Computed values

Ta3MoMn2 (P4/mmm) | DFT-r2SCAN (remark: metallic, and in good metals electrons carry most of the heat) | B/G: 2.49 | longitudinal speed of sound: 5.20 km/s | transverse speed of sound: 2.66 km/s | average speed of sound: 2.98 km/s | characteristic Debye temperature Θ: 360 K | κL,min: 0.96 W/(m·K)
Nb5GaAs2 (I4/mcm) | DFT-r2SCAN (remark: metallic, and in good metals electrons carry most of the heat) | B/G: 1.83 | longitudinal speed of sound: 6.20 km/s | transverse speed of sound: 3.48 km/s | average speed of sound: 3.88 km/s | characteristic Debye temperature Θ: 453 K | κL,min: 1.1 W/(m·K)